Simulation summary

Formula	Symmetry	System	Theory	Result
magnesium cyanamide(10-10) surface	R-3m	4.7 Å thick	DFT (r2SCAN)	mean NN distance 1.400 Å; slab thickness between the outermost nuclei 3.805 Å; minimum interatomic distance 1.173 Å
intermetallic Hf4Ru3Ir(100) surface	I4/mmm	11.4 Å thick	HISS	WF 4.5 eV
Cu2HgSiSSe3	Cm	(010) surface, 4.0 Å film	HISS	computed smallest valence-to-conduction band gap at the same k-point 2.880 eV
intermetallic Co4Pt(110) surface	I4/m	8.0 Å thick	DFT (PBEsol)	DOS near E_F (about ±0.2 eV) 1.237 states/eV per atom; spin polarisation of the electronic states near the Fermi level -68.37 %; largest single-site spin moment (m_max) 2.004 μ_B